BaSb₂AlGaO₇ (R3)
functional: DFT-PBEsol
CBM effective mass: 0.90 mₑ